Simulation summary

Y4Ga2O9 (P2_1/c, no. 14), point defect Ga(Y), 4e site at (0.27, 0.1, 0.8), most favorable growth conditions for the defect
functional: r2SCAN with HSE06 band edges
remark: further charges may be stable
formation energy E_f of the defect with charge +1 for a Fermi level at the top of the valence band: 0.11 eV

SrMgAgAu2 (I-4m2, no. 119), Mössbauer hyperfine parameters of 197Au
functional: r²SCAN
Au quadrupole splitting: -2.66 mm/s
main component V_zz of the EFG tensor at Au: -24.6 ×10²¹ V/m²
asymmetry parameter of the electric field gradient at Au: 0.35

BaV6Se8 (R-3, no. 148)
functional: r²SCAN
remark: With all its spins parallel, the crystal lies 142 meV per spin above this order in r2SCAN, which is far more than in the model. So its spins don't follow the model, and none of these values can be relied on
AFM–PM transition temperature T_N: 280 K
mean-field estimate of the ordering temperature: 562 K
Curie–Weiss θ: 14 K
spin-wave velocity v_sw (maximum): 23 km s⁻¹

CsNO2 (P3_121, no. 152), point defect K(Cs)
functional: r2SCAN with HSE06 band edges
configuration-coordinate crossing-point barrier for electron capture by the +1 charge state: 0.24 eV

EuB2H6 (C2/m)
functional: r2SCAN + SOC
orbital moment of Eu with magnetisation in the [0.47 0 1] direction: -0.008 μB
orbital moment of Eu with magnetisation in the [1 0 0.01] direction: -0.004 μB

Sr6ZnOs2O12 (C2/m, no. 12), Mössbauer hyperfine parameters of 189Os
functional: r²SCAN
eQV_zz(Os): 1.95 mm/s
main component V_zz of the EFG tensor at Os: 2.74 ×10²¹ V/m²
asymmetry parameter of the electric field gradient at Os: 0.30

Cr4AuGaC2 (P-6m2), 197Au Mössbauer spectrum
functional: r²SCAN
Au quadrupole splitting: -2.00 mm/s
main component V_zz of the EFG tensor at Au: -18.9 ×10²¹ V/m²
asymmetry parameter of the electric field gradient at Au: 0.00

SrAu2In (P6_3/mmc, no. 194)
functional: r²SCAN
magnitude of C_Q(Au): 206 MHz
maximum gold nuclear quadrupole resonance (NQR) frequency: 103 MHz

MgZnSe2 (P3m1), Mn on Mg's site, in the growth that favours it most
functional: r2SCAN+rVV10 with HSE06 band edges
remark: further charges may be stable
formation energy E_f of the defect with charge +2 for a Fermi level at the top of the valence band: 0.65 eV
formation energy E_f of the defect with charge 0 for a Fermi level at the top of the valence band: 0.04 eV

K2CuAuCl6 (I4/mmm, no. 139)
functional: r2SCAN+rVV10 shifted to the HSE06 gap
direct absorption coefficient at 589 nm: 37 per μm

bilayer with BiTeBr on top of WSi2N4
functional: r2SCAN+rVV10 with HSE06 band edges
remark: unreliable, as it has next to no gap
CBO (top layer relative to the bottom layer): -2.750 eV

Sr2CrUO6 (P2_1/c, no. 14)
functional: r2SCAN+U
net spin moment: 0.00 μ_B/atom